| Formula | Symmetry | System | Theory | Remark | Result |
|---|---|---|---|---|---|
| WCl2F3 + HF → WClF4 + HCl (gas-phase protonolysis) | - | - | CCSD(T)//ωB97X-D3(BJ) | the same calculation in ωB97M-V missed its lab check on activation energies; the saddle lies below the separated products; strong spin-orbit coupling is left out; its basis overbinds saddles with such heavy atoms, so the barrier is probably too low | activation enthalpy at 298 K (from separated reactants, doublet path) -15.5 kJ/mol |
| non-crystalline In-Zn oxide of metal composition In:Zn = 1:1 | - | Zn atom (bonded to 4 O; 2.85 Å from the defect) at interstitial H (charge +1; as a hydroxyl; nearest metals Zn at 2.3 Å, Zn at 2.3 Å, Zn at 2.6 Å, Zn at 2.9 Å and In at 3.0 Å) | DFT (r2SCAN) | not checked against measurements; a learned potential made the glass; without the cell's charged background, about 0.2 eV higher per unit of positive charge; with the core hole its sign may differ | initial-state Zn 1s binding-energy shift (relative to its element's mean in the defect-free film) 0.14 eV; initial-state Zn 1s binding-energy shift (relative to the same atom without the defect) 0.07 eV |
| argutite (germanium dioxide) | - | Rh substituting for Ge (RhGe), lowest-energy configuration for each charge state | DFT (r2SCAN) | not checked against measurements | relaxation volume (charge +1, Fermi level at the valence band top) 3.8 Å³; relaxation volume (charge +1, Fermi level at the conduction band bottom) 12.0 Å³ |
| the reaction HCOOH* → CHOH* + O* on Ru(10-15) precovered with 1.8 (EtCp) per nm² | - | 1.69 nm² cell | RPBE//rev-vdW-DF2 | any barrier to entering the layer is left out | energy of the transition state relative to the gas-phase reactant 0.64 eV |
| amorphous 4:1:1 indium-gallium-zinc oxide | - | In atom (neighbours O at 2.07, 2.11, 2.12 and 2.29 Å; H at 2.40 Å; nearest metal Zn at 2.90 Å; 1.94 Å from the defect) at an O vacancy with one H 3.5 Å away (charge 0; as H on metal; the missing O was bonded to 2 In, 1 Ga and 1 Zn; the metals nearest to the vacant site are Zn at 1.9 Å, In at 1.9 Å, Zn at 2.7 Å, In at 2.7 Å and In at 3.5 Å) | DFT (r2SCAN) | a learned potential made the glass; it may ionize in a larger cell; this form is never the stable one in HSE06 | net s spin on the atom (in its PAW sphere) 0.049 electrons; net p spin on the atom (in its PAW sphere) 0.041 electrons; net d spin on the atom (in its PAW sphere) 0.011 electrons |
| zinc oxide | - | pair made of Ag substituting for Zn and N substituting for O (AgZn–NO), charge +2, spin 1, about Cs symmetry, nucleus: N with 1 O at 1.26 Å, 1 Zn at 2.05 Å and 1 Ag at 2.13 Å, part of the defect and with the most spin | hybrid DFT (HSE06) | - | principal ¹⁴N hyperfine value (smallest in size) -13.1 MHz; principal ¹⁴N hyperfine value (middle in size) 26.8 MHz; principal ¹⁴N hyperfine value (largest in size) 46.8 MHz; core-polarization part of the isotropic ¹⁴N hyperfine coupling -32.1 MHz |
| dissociation of [Mn(H3SiO4)(H2O)5]⁺ into [Mn(H3SiO4)(OH)(H2O)4] and H⁺ in aqueous solution | - | ligand, in any protonation state: silicate | ωB97M-V/SMD//B3LYP-D4 with 12 explicit outer waters | this method missed its lab check; the method's mean absolute error on like measurements is 1.6 log units | pKa at 25 °C 9.2; standard Gibbs energy of reaction at 25 °C 52.4 kJ/mol |
| Ti/TiN(111) (single adatom, 1 ML NH adsorbed at next-layer N sites) | - | - | RPBE | the same calculation in r2SCAN+rVV10 missed its lab check on metal adatoms; it has partly or wholly broken a bond of the surface; an idealized termination | adsorption energy from the free atom (negative if bound) -5.716 eV |
| O atom in an interstitial position near the boundary between orthorhombic Hf0.5Zr0.5O2(100) and amorphous SiO2 | - | 0.4 Å into the orthorhombic Hf0.5Zr0.5O2 from interface 2, bonded to 1 Hf + 1 Si + 1 Zr at charge +2, bonded to 1 Hf + 1 Si + 1 Zr at charge -2 | DFT (r2SCAN) | one site in one model; its rebonding leaves an atom further out short of a bond; the defect moves or rebonds away from this site; its depth differs with its charge; the same calculation in HSE06 missed its lab check | effective correlation energy U (charge +1) 0.33 eV |
| rutile titanium dioxide | P42/mnm | F substituting for O (FO), M_tot = 0 μ_B at q = +1, M_tot = 1 μ_B at q = 0 | DD-r2SCAN | depends on the cell's size; the host also self-traps holes; from an extrapolated curve; such barriers missed their lab check, and real ones can be far lower | Marcus capture barrier (hole capture at charge 0) 1.35 eV |
| fluorinated (110) surface of rutile SnO2 bearing 9.3 F atoms per nm² | - | reaction Sn* + 4 F* + 2 CO(g) → Sn vacancy + SnF4(CO)2(g) at a top Sn atom (originally bonded to 5 O and 1 F), cell area 1.29 nm² | RPBE//r2SCAN+rVV10 | not checked against measurements; sensitive to the slab's thickness | overall reaction energy per atom removed 2.58 eV |
| perovskite BaZrO3 with 2 Ta for Zr and 1 Ba vacancy in 8 formula units | - | lowest arrangement found, stress-free, space group R-3m | HSE06 on r2SCAN+rVV10 geometries | not checked against measurements | computed band gap 4.50 eV |
| β-Si3N4(0001) functionalized with NH2 at 6.0/nm² and NH at 6.0/nm² | - | band of the antisymmetric Si-N stretch of N bonded to Hf and two Si (one mode per cell) at the reacting site after the step N-HfCl3* + N2H4 → N-HfCl2(NHNH2)* + HCl (earlier: HfCl4 binds at N-H and loses Cl as HCl), simulation cell of 1.5 nm² | DFT (PBEsol) | not checked against measurements; the product may have lower forms | infrared intensity (per cell, field normal to the surface) 48 km/mol |
| wurtzite GaN | P63mc | interstitial Rh, charge 0, spin 1/2, about C1 symmetry, nucleus: Ga with 4 N at 1.89 to 2.12 Å and 1 Rh at 2.30 Å, 2.3 Å from the atom with the most spin | PBEsol on HSE06 geometries | - | quadrupole coupling eQVzz/h of ⁶⁹Ga 41.3 MHz; net spin on the atom (in its Voronoi cell) 0.005 electrons |
| an O vacancy near the interface of SiO2 on the polar faces of 4H-SiC (model 4) | - | 5.1 Å into the amorphous SiO2 from interface 1, the Si face, (0001), of 4H-SiC against SiO2, total charge 0, reaction: Si-Si + a free H atom → Si• + H-Si, or a bridge of H | HISS + transition-state theory with a kT/h prefactor | one path at one site in one model; not checked against measurements | log10 of the zero-point-corrected reverse rate per second (at 125 °C) -16.5; log10 of the zero-point-corrected reverse rate per second (at 400 °C) -4.2 |
| diffusion of the interstitial O along the coincidence interface of C54 TiSi2(001) with Si-terminated 3C-SiC(111) | - | surface meshes matched 3:7, azimuthal rotation 10.7°, epitaxial strains in SiC of 1.6% and 1%, Miller indices for a < b < c | RPBE | the same calculation in r2SCAN missed its lab check; an idealized interface | segregation energy from the same defect in bulk TiSi2 (negative if bound) -2.28 eV |
| ordered In0.5Ga0.5As | - | Ga primary knock-on atom (PKA), CuAu-ordered ZB, knock-on atom with 4 As neighbours, 144-atom box at 0 K, recoil direction [-0.41 -1 -0.02], 41° off the nearest bond, undeflected path passing 1.3 Å from the As atom 4.7 Å ahead, single 24.8 eV recoil run | RPBE on r2SCAN geometries | not checked against measurements | energy stored in the relaxed damage 4.29 eV |
| the product complex of the gas-phase ligand exchange TiH2F2 + SiH4 → TiH3F + SiH3F | - | singlet | ωB97X-D3(BJ) | - | Ti-H Mayer bond order (longer additional bond between the two reactants) 0.24; total Hirshfeld charge on the first reactant's atoms -0.22 e |
| Hf(NMe2)4 adsorbed on GaAs(100)-(2×2), ending in As-S pairs | - | 0.78 intact molecules per nm² | HSE06-D3//r2SCAN+rVV10 | not checked against measurements; a bond of the surface opens | adsorption energy (negative if bound) -1.48 eV |
| amorphous 10:1:1 indium-gallium-zinc oxide | - | In atom (bonded to 6 O; 3.23 Å from the defect) at an O vacancy with one H 3.6 Å away (charge -1; as H on metal; the missing O was bonded to 3 In and 1 Zn; the metals nearest to the vacant site are In at 1.7 Å, In at 2.0 Å, In at 2.3 Å, In at 3.5 Å and In at 3.9 Å) | DFT (r2SCAN) | such values missed their lab check, which had only other elements; a learned potential made the glass; it may ionize in a larger cell; metals trap two of the electrons, and in HSE06 such forms are almost never as stable as charge +1 | quadrupole coupling C_Q of ¹¹⁵In -182 MHz; field-gradient asymmetry η 0.30 |
| Al(CH3)2Cl + HBr → Al(CH3)BrCl + CH4 (gas-phase protonolysis) | - | - | r2SCAN-D4//ωB97X-D3(BJ) | the same calculation in ωB97M-V missed its lab check on activation energies | activation enthalpy at 298 K (from separated reactants, singlet path) -12.7 kJ/mol |
| α-alumina | - | pair made of C substituting for O and the Cu interstitial (C_O–Cu_i), lowest-energy configuration for each charge state | DD-r2SCAN | not checked against measurements | transition level above valence band (0/-1) 6.27 eV; pressure coefficient of the transition level's height above the valence band (0/-1) 14 meV/GPa; pressure coefficient of the transition level's depth below the conduction band (0/-1) 36 meV/GPa |
| product complex of the gas-phase ligand exchange V(N(CH3)2)4 + SiH2Cl2 → V(N(CH3)2)3Cl + SiH2ClN(CH3)2 | - | spin-1/2 state | r2SCAN-D4//ωB97X-D3(BJ) | not checked against measurements | enthalpy at 298 K relative to the separated reactants -76.6 kJ/mol |
| β-gallium oxide | - | pair made of Si substituting for Ga and Zn substituting for Ga (SiGa–ZnGa), charge 0, on the Ga site with 4 O at 1.84 to 1.87 Å, atom: Zn with 4 O at 1.90 to 1.99 Å, part of the defect | HSE06 ΔSCF on r2SCAN geometries | such values missed their lab check, which had only other elements | core-level Zn 2p binding-energy shift (relative to Zn on Ga's site at charge -1) 0.61 eV |